Calculated properties

Crystal; Space group; Case; Method; MLIP ordering energy (MLIP-relaxed cells, no DFT relaxation) [meV atom⁻¹]
Al1 Ga2 Sb3; I-4m2; pair: Al Ga; a learned potential, in random cells that it relaxed and DFT didn't; 0.0